Computed values

crystal  case  functional  remark  Bader net atomic charge (NAC) of Sn [e]  total ligand charge from Bader analysis [e]  outward atomic displacement of Sn [Å]  shortest tin–surface bond length [Å]  no. of Sn-surface bonds left
bare rutile SnO2(110)  top Sn atom (originally bonded to 5 O) carrying 2 Me2amd (the surface has 2 H on its O atoms; Me2amd = N,N'-dimethylacetamidinate), 1.29 nm² cell  r2SCAN+rVV10  a state may be metastable; sensitive to the slab's thickness  2.52  -1.03  0.65  2.04  5